Pd9AlIn2 in Immm, +0.8% biaxial strain in the (001) plane by DFT-r2SCAN => average volume per atom 15.6 A^3/atom